Computed values

[r2SCAN] Ru4Ir5 [I4/mmm, no. 139]: average atomic basin volume of ruthenium from Bader analysis = 12.8 Å3, average atomic basin volume of iridium from Bader analysis = 14.7 Å3
[r2SCAN] TiNbMnRu [P4mm, no. 99]: average atomic basin volume of titanium from Bader analysis = 9.6 Å3, average atomic basin volume of niobium from Bader analysis = 13.6 Å3, average atomic basin volume of manganese from Bader analysis = 15.1 Å3, average atomic basin volume of ruthenium from Bader analysis = 19.1 Å3
[r2SCAN] Sc2Mo [C2/m, no. 12]: average atomic basin volume of scandium from Bader analysis = 16.9 Å3, average atomic basin volume of molybdenum from Bader analysis = 29.6 Å3
[r2SCAN+U] Ag3Ni(PO4)2 [C2/m, no. 12]: average atomic basin volume of silver from Bader analysis = 16.7 Å3, average atomic basin volume of nickel from Bader analysis = 8.8 Å3, average atomic basin volume of phosphorus from Bader analysis = 2.8 Å3, average atomic basin volume of oxygen from Bader analysis = 12.4 Å3
[r2SCAN] Fe2SbSe3 [Pm]: average atomic basin volume of iron from Bader analysis = 11.5 Å3, average atomic basin volume of antimony from Bader analysis = 25.2 Å3, average atomic basin volume of selenium from Bader analysis = 24.5 Å3
[r2SCAN] YMgZn4 [F-43m, no. 216]: average atomic basin volume of yttrium from Bader analysis = 16.7 Å3, average atomic basin volume of magnesium from Bader analysis = 7.0 Å3, average atomic basin volume of zinc from Bader analysis = 20.4 Å3
[r2SCAN+rVV10] Ba3CaTe4 [Cmmm, no. 65]: average atomic basin volume of barium from Bader analysis = 29.2 Å3, average atomic basin volume of calcium from Bader analysis = 16.3 Å3, average atomic basin volume of tellurium from Bader analysis = 54.8 Å3
[r2SCAN] LaCu3Zn2 [Cmcm]: average atomic basin volume of lanthanum from Bader analysis = 23.0 Å3, average atomic basin volume of copper from Bader analysis = 16.1 Å3, average atomic basin volume of zinc from Bader analysis = 14.8 Å3
[r2SCAN] V3AuN [Imma, no. 74]: average atomic basin volume of vanadium from Bader analysis = 10.5 Å3, average atomic basin volume of gold from Bader analysis = 22.0 Å3, average atomic basin volume of nitrogen from Bader analysis = 9.7 Å3
[r2SCAN] YScPd2Ga2 [P-3m1]: average atomic basin volume of yttrium from Bader analysis = 15.8 Å3, average atomic basin volume of scandium from Bader analysis = 10.9 Å3, average atomic basin volume of palladium from Bader analysis = 24.0 Å3, average atomic basin volume of gallium from Bader analysis = 18.6 Å3
[r2SCAN] Sc4CPSe2 [P2/m, no. 10]: average atomic basin volume of scandium from Bader analysis = 10.5 Å3, average atomic basin volume of carbon from Bader analysis = 20.1 Å3, average atomic basin volume of phosphorus from Bader analysis = 26.0 Å3, average atomic basin volume of selenium from Bader analysis = 28.0 Å3
[r2SCAN+rVV10] C7H2Cl3N [P21/c, no. 14]: average atomic basin volume of carbon from Bader analysis = 10.5 Å3, average atomic basin volume of hydrogen from Bader analysis = 6.3 Å3, average atomic basin volume of nitrogen from Bader analysis = 16.9 Å3, average atomic basin volume of chlorine from Bader analysis = 29.9 Å3
[r2SCAN+rVV10] SnBiAsS [Pmm2, no. 25]: average atomic basin volume of tin from Bader analysis = 23.9 Å3, average atomic basin volume of bismuth from Bader analysis = 26.3 Å3, average atomic basin volume of arsenic from Bader analysis = 27.3 Å3, average atomic basin volume of sulfur from Bader analysis = 26.9 Å3
[r2SCAN] YScPt4Al2 [P-6m2, no. 187]: average atomic basin volume of yttrium from Bader analysis = 14.1 Å3, average atomic basin volume of scandium from Bader analysis = 10.4 Å3, average atomic basin volume of platinum from Bader analysis = 26.0 Å3, average atomic basin volume of aluminum from Bader analysis = 6.9 Å3
[r2SCAN] Ti3IrC [Imma]: average atomic basin volume of titanium from Bader analysis = 9.6 Å3, average atomic basin volume of iridium from Bader analysis = 28.5 Å3, average atomic basin volume of carbon from Bader analysis = 13.1 Å3
[r2SCAN] SrCoSn2 [Cmcm, no. 63]: average atomic basin volume of strontium from Bader analysis = 19.9 Å3, average atomic basin volume of cobalt from Bader analysis = 17.5 Å3, average atomic basin volume of tin from Bader analysis = 28.8 Å3
[r2SCAN+rVV10] K3Y3ZrSe8 [R-3m]: average atomic basin volume of potassium from Bader analysis = 21.6 Å3, average atomic basin volume of yttrium from Bader analysis = 15.1 Å3, average atomic basin volume of zirconium from Bader analysis = 13.7 Å3, average atomic basin volume of selenium from Bader analysis = 38.7 Å3
[r2SCAN] HfCoCuAl [P-3m1, no. 164]: average atomic basin volume of hafnium from Bader analysis = 14.0 Å3, average atomic basin volume of cobalt from Bader analysis = 18.1 Å3, average atomic basin volume of copper from Bader analysis = 17.9 Å3, average atomic basin volume of aluminum from Bader analysis = 8.8 Å3
[r2SCAN] Y2Pd4CuSb3 [P-4m2]: average atomic basin volume of yttrium from Bader analysis = 17.1 Å3, average atomic basin volume of palladium from Bader analysis = 21.0 Å3, average atomic basin volume of copper from Bader analysis = 15.1 Å3, average atomic basin volume of antimony from Bader analysis = 23.9 Å3
[r2SCAN+U] Ni3TiSn2(PO4)6 [R3, no. 146]: average atomic basin volume of nickel from Bader analysis = 8.8 Å3, average atomic basin volume of titanium from Bader analysis = 7.0 Å3, average atomic basin volume of tin from Bader analysis = 11.0 Å3, average atomic basin volume of phosphorus from Bader analysis = 2.9 Å3, average atomic basin volume of oxygen from Bader analysis = 14.9 Å3
[r2SCAN+U] MnTeO2 [R-3m, no. 166]: average atomic basin volume of manganese from Bader analysis = 9.6 Å3, average atomic basin volume of tellurium from Bader analysis = 22.0 Å3, average atomic basin volume of oxygen from Bader analysis = 13.3 Å3
[r2SCAN] Y8Ge5Se [I-4, no. 82]: average atomic basin volume of yttrium from Bader analysis = 17.2 Å3, average atomic basin volume of germanium from Bader analysis = 34.7 Å3, average atomic basin volume of selenium from Bader analysis = 31.9 Å3
[r2SCAN] Li2MgRhO4 [P2/m, no. 10]: average atomic basin volume of lithium from Bader analysis = 3.0 Å3, average atomic basin volume of magnesium from Bader analysis = 4.3 Å3, average atomic basin volume of rhodium from Bader analysis = 10.8 Å3, average atomic basin volume of oxygen from Bader analysis = 12.9 Å3
[r2SCAN+rVV10] TaNbW2S8 [Pmm2]: average atomic basin volume of tantalum from Bader analysis = 12.1 Å3, average atomic basin volume of niobium from Bader analysis = 12.0 Å3, average atomic basin volume of tungsten from Bader analysis = 13.3 Å3, average atomic basin volume of sulfur from Bader analysis = 21.9 Å3